Within PET-OMat-S (machine-learned potential), Sn2Mn3VC2 (space group P3m1, trigonal) (at the lattice parameters of VMn3Ga2C2) (remark: without LO-TO splitting) is found to have a highest-frequency Γ mode without LO–TO splitting of 724 1/cm.

arsenic sulfoiodide (space group P2_1/m, monoclinic) (at the lattice parameters of AsSBr) was studied in MACE-MPA-0+D3(BJ) (machine-learned potential) (remark: without LO-TO splitting), where its highest-frequency Γ mode without LO–TO splitting equals 313 1/cm.

Within PET-OMAD-S (machine-learned potential), marcasite iron ditelluride (space group Pnnm, orthorhombic) (at p = 4.5 GPa) (remark: without LO-TO splitting) is found to have a highest-frequency Γ mode without LO–TO splitting of 287 1/cm.

Within r2SCAN, CaPdAl6 (space group P4/mmm) (-0.8% biaxial strain in the (001) plane) (remark: without LO-TO splitting) is found to have a highest-frequency Γ mode without LO–TO splitting of 398 1/cm.

Within PBEsol, InCo5 (space group P-62m, hexagonal) (remark: without LO-TO splitting) is found to have a highest-frequency Γ mode without LO–TO splitting of 271 1/cm.

Within r2SCAN, BiMg2S (space group R-3m, rhombohedral) (remark: without LO-TO splitting) is found to have a highest-frequency Γ mode without LO–TO splitting of 321 1/cm.

BaAs2 (space group P2_1/m, monoclinic) (at the lattice parameters of CaAs2) was studied in MACE-MPA-0 (machine-learned potential) (remark: without LO-TO splitting), where its highest-frequency Γ mode without LO–TO splitting equals 235 1/cm.

Within PBEsol, ZnBa2SeO6 (space group Fm-3m, cubic) (remark: without LO-TO splitting) is found to have a highest-frequency Γ mode without LO–TO splitting of 612 1/cm.